Computed values

1. amorphous InGaZnO4 of low density (4.75 g/cm³), O atom (bonded to 1 In, 1 Ga and 1 Zn; 2.98 Å from the defect) at interstitial H (charge -1; as H on metal; nearest metals Ga at 1.6 Å, Zn at 2.1 Å, Ga at 3.2 Å, Zn at 3.4 Å and In at 3.7 Å): HSE06 on r2SCAN geometries (remark: such values missed their lab check; a learned potential made the glass; usually not the lowest form at this charge) nuclear quadrupole coupling constant C_Q of ¹⁷O 3.83 MHz
2. alpha-cristobalite SiO2 (101) surface, single silanol coverage 4.9 /nm², reaction O-Hf(C5H5)(NMe2)2* → O-Hf(C5H5)(NMeCH2)* + HNMe2 (hydrogen transfer between ligands; following O-H* + HfCp(NMe2)3 → O-Hf(C5H5)(NMe2)2* + HNMe2; the grafted Hf is bonded to one O of the surface), 1.63 nm² surface cell: rev-vdW-DF2//r2SCAN+rVV10 (remark: not checked against measurements) reaction barrier 1.48 eV, reverse barrier from the adsorbed products 0.75 eV
3. hexagonal Al3Zr4 (No. 191), vacancy-mediated Al self-diffusion jump, hop length 2.72 Å, hop vector (0.5, 0.5, 0) in units of the lattice vectors a, b, c: r²SCAN (remark: not checked against measurements) forward hop barrier 1.21 eV
4. c-elemental silicon, interstitial Sc (Sc(i)), charge +2, spin 1/2, about C3v symmetry, nucleus: Sc with 10 Si at 2.49 to 2.83 Å, part of the defect and with the most spin: HSE (remark: transition-metal guests' couplings missed their lab check; the orbital term is left out, and may be large) ⁴⁵Sc HFC principal component A_ii (smallest by absolute value) 4.86 MHz, ⁴⁵Sc A-tensor principal component of intermediate magnitude -35.3 MHz, largest-magnitude principal value of the ⁴⁵Sc hyperfine tensor -35.3 MHz, core spin-polarisation part of the isotropic HFCC of scandium-45 -50.7 MHz